According to PBEsol, chalcopyrite AgAlTe2 has a Voigt–Reuss–Hill shear modulus of 17.58 GPa, a VRH-averaged elastic modulus E of 47.21 GPa, a second-order elastic constant C11 of 66.19 GPa, a second-order elastic constant C12 of 42.24 GPa and a second-order elastic constant C13 of 42.94 GPa. At the LDA level, UAu2Si2 [#139] shows a magnetization M of 0.00 μB/atom. At the WC level, MgPd2Ga [#225] shows an atomic volume of 14.9 Å^3/atom. According to PBEsol, CoPd5 [#155] has a N(E) within ~0.2 eV of E_F of 1.319 states/eV per atom, an electron spin polarization in an energy window around E_F of -67.48 % and a highest spin moment of any atom of 2.258 Bohr magnetons. According to HLE17, Mg3ZnPb2S4Se2 [#1] has a theoretical minimum direct band gap of 2.704 eV. According to r²SCAN, PtNi4Zn [#65] (magnetic ordering: ferromagnetic) (remark: doubtful: it includes the strain energy of another functional's geometry) has a ΔE_f of -0.14 eV atom⁻¹. According to rMS-RPBEl, ZnGeO3 [#155] has a ΔE_f of -1.34 eV atom⁻¹. At the HSE06 level, Ge7Si5 [#6] shows a theoretical minimum direct band gap of 1.119 eV.